Computed values

Compound & Space group & Functional & Result \\
\hline
WNi12Ge3 & Im-3m & PBEsol & volume per atom 11 A^3/atom \\
RbCu2TaSe4 & I-4m2 & r2SCAN+rVV10 & shear modulus μ 11 GPa; tensile modulus 27 GPa \\
MoGaAl & Cmcm & r2SCAN & volume per atom 15 A^3/atom \\
Ni$_{24}$Ru$_3$OsZn$_4$ & No. 65 & r2SCAN & density ρ 10.09 g/cm3; signed distance to the hull of all other phases (positive above) 58 meV per atom; atomization energy per atom 4.52 eV/atom; density of states at the Fermi level 0.80 per eV per atom \\